{"formula": "TiCu4 intermetallic", "sg": "#87", "case": "(100) surface plane, thickness t = 5.8 Å", "xc": "PBEsol", "electron work function [eV]": 4.59}
{"formula": "Be2Hf intermetallic", "sg": "#191", "case": "(11-20) surface plane, thickness t = 15.1 Å", "xc": "optB86b-vdW", "electron work function [eV]": 4.39}
{"formula": "Fe4CoPdNi2 intermetallic", "sg": "#107", "case": "(100) surface plane, thickness t = 9.0 Å", "xc": "PBEsol", "electron work function [eV]": 4.74}
{"formula": "BaAu2GaAl", "sg": "P4/nmm", "case": "(100) surface, 4.6 Å film", "xc": "r2SCAN", "electron work function [eV]": 3.25}
{"formula": "Sc5GeS5", "sg": "C2/m", "case": "(100) surface, 11.0 Å film", "xc": "HSE06", "electron work function [eV]": 3.46}
{"formula": "HfAuZn4 intermetallic", "sg": "#191", "case": "(11-20) surface plane, thickness t = 8.6 Å", "xc": "PBEsol", "electron work function [eV]": 4.37}
{"formula": "Ti2MoCu intermetallic", "sg": "#123", "case": "(110) surface plane, thickness t = 8.9 Å", "xc": "HSE06", "electron work function [eV]": 4.45}
{"formula": "TiIrCuAl intermetallic", "sg": "#216", "case": "(110) surface plane, thickness t = 10.7 Å", "xc": "HSE06", "electron work function [eV]": 4.33}
{"formula": "Hf2MnIn intermetallic", "sg": "#123", "case": "(110) surface plane, thickness t = 4.4 Å", "xc": "r2SCAN", "electron work function [eV]": 4.23}
{"formula": "Sc5Bi intermetallic", "sg": "#65", "case": "(010) surface plane, thickness t = 13.9 Å", "xc": "WC", "electron work function [eV]": 2.75}
{"formula": "Se4Te2Zr3", "sg": "#12", "case": "2D sheet, 1-layer slab", "xc": "LDA", "remark": "doubtful", "electron work function [eV]": 5.31}
{"formula": "Ti4InSiC2", "sg": "P-6m2", "case": "(11-20) surface, 7.7 Å film", "xc": "r2SCAN", "electron work function [eV]": 3.34}
{"formula": "Ba4PtP", "case": "(001) film, about 10 Å thick (on the ordered crystal's own axes), with Pd for the outermost Pt", "xc": "PBEsol", "electron work function [eV]": 2.37}
{"formula": "SrMgAg2Ga2", "case": "(10-10) film, about 12 Å thick", "xc": "PBEsol+D3(BJ)", "electron work function [eV]": 4.21}
{"formula": "Sr2Pd2Zn3 intermetallic", "sg": "#12", "case": "(010) surface plane, thickness t = 10.3 Å", "xc": "HSE06", "electron work function [eV]": 3.01}
{"formula": "ScPtAg intermetallic", "sg": "#129", "case": "(001) surface plane, thickness t = 8.7 Å", "xc": "rev-vdW-DF2", "electron work function [eV]": 4.87}
{"formula": "CN2Nb6", "case": "slab cut parallel to the (10-10) plane, ≈9-Å-thick layer with the outermost Nb substituted by W, indices in the ordered crystal's lattice basis", "xc": "PBEsol", "electron work function [eV]": 4.46}
{"formula": "CaIrIn4 intermetallic", "sg": "#51", "case": "(001) surface plane, thickness t = 22.3 Å", "xc": "PBEsol", "electron work function [eV]": 3.47}
{"formula": "TaPtS2Se2", "case": "Cl substituting for Se (next to 2 Pt and 1 Ta) in a sheet, 12.5% Cl", "xc": "PBEsol", "electron work function [eV]": 5.01}
{"formula": "MgB", "sg": "R-3m", "case": "(11-20) surface, 7.8 Å film", "xc": "PBEsol", "electron work function [eV]": 4.01}
{"formula": "BaLaSi2", "sg": "Cmcm", "case": "(100) surface, 11.4 Å film", "xc": "r2SCAN", "electron work function [eV]": 2.99}
{"formula": "FeRhPd intermetallic", "sg": "#129", "case": "(100) surface plane, thickness t = 4.0 Å", "xc": "HSE06", "remark": "doubtful", "electron work function [eV]": 4.16}
{"formula": "CaInF6", "case": "(001) film, about 13 Å thick", "xc": "HSE06", "electron work function [eV]": 11.04}
{"formula": "hexagonal SnTi3 (0001)", "case": "thickness t = 4.7 Å", "xc": "r2SCAN", "electron work function [eV]": 4.28}